formula  case  theory  remark  initial-state term of ΔEB(O 1s) relative to the substrate line [eV]
hydroxylated hexagonal La2O3(0001), with 10.0 OH per nm²  surface O atom (bonded to H and 2 La, and to Zr of the adsorbate; donating an H bond to O; level with the adsorbate-free surface's top heavy atom; one of 2 alike) beside the adsorbed product of the step O-H* + ZrCl4 → O-ZrCl3* + HCl, coverage 0.83 per nm²  r2SCAN ΔSCF on r2SCAN+rVV10 geometries  its lab check passed, but had no case like this; one of several forms of this termination; the surface is metastable, as it has a lower form; the substrate's O line converged slowly; the product may have lower forms  1.44